crystal; space group; theory; result
Cd4Te3Se; Pmm2; r²SCAN+rVV10; "density ρ 5.74 g cm⁻³; formation energy ΔEcp relative to the most competing phases 8 meV atom⁻¹; cohesive energy (E_coh) 2.50 eV atom⁻¹"
rhombohedral La4ON2; R-3m, #166; DFT-r2SCAN; ΔHf -1.79 eV atom⁻¹
tetragonal Ga2TeS2; I4_1md, #109; r²SCAN+rVV10; "density ρ 4.34 g cm⁻³; formation energy ΔEcp relative to the most competing phases -18 meV atom⁻¹; cohesive energy (E_coh) 3.63 eV atom⁻¹"
monoclinic Ac(CN2)Cl; P2_1/m, #11; DFT-HSE06; calculated bandgap energy 5.06 eV